First-principles data

Zn4Te3Se [P-43m]
functional: r²SCAN+rVV10
gravimetric heat capacity (T = 300 K): 0.267 J/g·K

magnesium peroxide (MgO₂) [Pa3̄]
functional: DFT-r2SCAN
gravimetric heat capacity (T = 300 K): 0.963 J/g·K